Formula, Symmetry, Case, Method, Remark, Total hafnium spin population [electrons], Total nickel spin population [electrons], Total oxygen spin population [electrons]
monoclinic HfO2, P21/c, "Ni on Hf's site, charge +2, spin 1, about C1 symmetry", r2SCAN on HSE06 geometries, "a lower, rearranged state exists", -0.06, -0.01, 2.07